crystal & system & theory & remark & clean-wall barrier for an equal wall area [eV] \\
\hline
Y_Zr–V_O complex at the 180° (010) domain wall in orthorhombic Pca2_1 ZrO$_2$ & tetragonal mode preserved across the wall, polar layers in registry, charge state +1, defect pair at (0, 0, 0) and (-0.25, -0.25, -0.25) in the nonpolar parent cell, 3-fold coordinated O site, one pair per 54 Å² of wall, wall motion with O remaining inside its cation tetrahedron & LDA on r2SCAN+rVV10 geometries & not checked against measurements & 0.174 \\
an interstitial Li at the 180° domain wall on (010) in polar orthorhombic (Pca21) Hf0.5Zr0.5O2 & with the tetragonal pattern reversed and the polar layers in register, which is locally Pbca, cations ordered in planes that alternate along c, charge +1, defect at (0, 0, 0.5) of the non-polar parent's cell, one defect per 53 Å² of wall, wall moving with oxygen crossing the cation plane & r2SCAN+rVV10 & not checked against measurements & 0.743 \\
niobium substituting for titanium at the 180-degree domain wall on (100) in tetragonal BaTiO$_3$ & film lattice parameters a and b pinned to SrTiO$_3$, defect charge +1, on site (0.5, 0.5, 0.5) of the non-polar prototype cell, one defect in every 65 Å² of wall plane, wall held planar throughout its motion & PBEsol on r2SCAN+rVV10 geometries & not checked against measurements & 0.307 \\
Al in place of Hf paired with a vacancy of O at the 180° domain wall on (010) in polar orthorhombic (Pca21) Hf0.5Zr0.5O2 & with the tetragonal pattern reversed and the polar layers in register, which is locally Pbca, cations ordered in planes that alternate along c, charge +1, defect at (0, 0, 0) and (-0.25, -0.25, -0.25) of the non-polar parent's cell, 3-fold O site, one defect per 53 Å² of wall, wall moving with oxygen crossing the cation plane & r2SCAN on r2SCAN+rVV10 geometries & not checked against measurements & 0.774 \\
180° domain wall on (010) in ferroelectric orthorhombic Pca2_1 Hf$_{0.5}$Zr$_{0.5}$O$_2$ with Bi substituted for Hf at the wall & Pbca-type DW (tetragonal-mode reversal, no polar-layer shift), alternating (001) cation planes, charge state -1, defect site (0, 0, 0) of the nonpolar parent, 53 Å² of DW per defect, DW migration with O crossing the cation plane & LDA on r2SCAN+rVV10 geometries & not checked against measurements & 0.766 \\
V_O at the 180° (110) DW in polar o-phase HfO$_2$ (Pca2_1) & with the tetragonal pattern reversed and the polar layers in register, charge +2, defect at (0.25, 0.75, 0.25) of the non-polar parent's cell, 3-fold O site, one defect per 73 Å² of wall, wall moving with oxygen crossing the cation plane & PBEsol on r2SCAN+rVV10 geometries & not checked against measurements; depends on the cell's width & 0.276 \\
180° domain wall on (100) in ferroelectric orthorhombic Pca2_1 HfO$_2$ with Gd substituted for Hf at the wall & with the tetragonal pattern reversed and the polar layers in register, charge -1, defect at (0, 0, 0) of the non-polar parent's cell, one defect per 51 Å² of wall, wall moving with oxygen crossing the cation plane & PBEsol on r2SCAN+rVV10 geometries & not checked against measurements & 0.103 \\
La in place of Hf paired with a vacancy of O at the 180° domain wall on (100) in polar orthorhombic (Pca21) HfO2 & with the tetragonal pattern reversed and the polar layers in register, charge +1, defect at (0, 0, 0) and (0.25, -0.25, -0.25) of the non-polar parent's cell, 3-fold O site, one defect per 51 Å² of wall, wall moving with oxygen crossing the cation plane & r2SCAN+rVV10 & not checked against measurements & 0.097 \\